DFT results

Ir2As2TeSe (P2_1, No. 4) by AM05 => absorption edge at α = 10 μm⁻¹ 1.807 eV, 589 nm reflectivity 50.85 %, refractive index at 589 nm 5.704, k (589 nm) 1.217, refractive index at 193 nm 1.627, k (193 nm) 2.656
NbNi2 (P6_3/mmc, No. 194), neutral niobium antisite on the nickel site (Nb_{Ni}) (site 1 of 2), 36 atoms per supercell by r2SCAN => D(E) averaged from about 0.4 eV below to about 0.4 eV above E_F 1.208 states/eV per atom
Er2Ru3AuSn2 (P-4m2) by r2SCAN => D(E) averaged from about 0.4 eV below to about 0.4 eV above E_F 0.423 states/eV per atom, spin polarization near the Fermi level -19.45 %, largest single-site spin moment (m_max) 2.975 Bohr magnetons, mixing enthalpy with respect to Fm-3m ErAu2Sn and Fm-3m ErRu2Sn 30.28 meV per atom
Ca4Zn3Sn (R-3m, No. 166) by r2SCAN => D(E) averaged from about 0.4 eV below to about 0.4 eV above E_F 0.565 states/eV per atom
(11-20) MgCd2S2Te surface (P3m1, No. 156), film 10.6 angstroms in thickness by PBEsol => theoretical lowest direct bandgap 1.343 eV
(100) ZrTiCu surface (P4/nmm, No. 129), film 7.6 angstroms in thickness by r2SCAN => D(E) averaged from about 0.2 eV below to about 0.2 eV above E_F 1.063 states/eV per atom
MgZrNi2Bi2 (Fdd2) by HSE06 => theoretical widest DOS gap near the Fermi level E_F 0.320 eV, theoretical E_LUMO − E_HOMO 0.320 eV
Mg3Ga (Pmmn) by r2SCAN (remark: doubtful) => D(E) averaged from about 0.4 eV below to about 0.4 eV above E_F 0.362 states/eV per atom
Cu2P, slab cut parallel to the (111) plane, roughly 12 angstroms thick by LDA => WF 5.0 eV
(100) CaPtAl surface (Pnma, No. 62), film 7.1 angstroms in thickness by HSE06 => D(E) averaged from about 0.2 eV below to about 0.2 eV above E_F 0.573 states/eV per atom
C15 CaPd2 (Fd-3m, No. 227) by SCAN => D(E) averaged from about 0.4 eV below to about 0.4 eV above E_F 0.472 states/eV per atom
(100) ZrNbN surface (P4/nmm, No. 129), film 9.9 angstroms in thickness by r2SCAN+rVV10 => γ_surf 2.6 J/m^2
VW3Cr4 (P4/mmm), Fe substituting for V, 1 in 4 by PBEsol => substitution energy E_sub 1.0 eV
(001) Ag2CuIn4 surface (C2/m, No. 12), film 5.4 angstroms in thickness by HSE12s => WF 4.2 eV
Ba2Sr2S3O (I4/mmm) by r2SCAN => atomic volume 28 Å3/atom
TiMoN (P4/nmm, No. 129), neutral titanium vacancy (V_{Ti}), pure-element reservoirs, 24-atom supercell by vdW-DF-C09 (remark: doubtful: it includes the strain energy of another functional's geometry) => E_form 4.7 eV
Al4Zr2C5 (R-3m, No. 166), bismuth incorporated on the zirconium sublattice (Bi_{Zr}), 1-in-6 replacement by MS-PBEl => D(E) averaged from about 0.4 eV below to about 0.4 eV above E_F 0.206 states/eV per atom
MoRu6Co3 (P3m1, No. 156) by OFR2 (remark: doubtful: it includes the strain energy of another functional's geometry) => heat of formation 0.1 eV per atom
Pt5Pd (P4/mmm), Cd substituting for Pd, 1 in 4 by r2SCAN => cell length a 2.780 Å, lattice parameter c 11.93 Å, average bond length at the dopant site (12 nearest neighbors) 2.811 Å, relative change in mean atomic volume 0.964 %
Bi3GaS3TeSe2 (Pm, No. 6) by r2SCAN+rVV10 => average distance d_avg from Te to the 3 nearest atoms 3.034 Å, average distance d_avg from Se to the 3 nearest atoms 2.757 Å
Bi2Sb2Se3Te3 (P2/m), sheet, 2 layers by rVV10 => theoretical bandgap energy 0.3 eV
(001) NbNiB2 surface (Pnma, No. 62), film 4.1 angstroms in thickness by HSE06 (remark: doubtful: it includes the strain energy of another functional's geometry) => γ_surf 3.1 J/m^2
Cd2Zn2S3Te (Pm, No. 6), neutral sulfur vacancy (V_{S}) (site 1 of 3), 32 atoms per supercell by LDA => theoretical widest DOS gap near the Fermi level E_F 1.345 eV, theoretical E_LUMO − E_HOMO 1.345 eV
Sc4RuCo (I422), (100) surface, 9.4 Å film by r2SCAN => γ_surf 1.2 J/m^2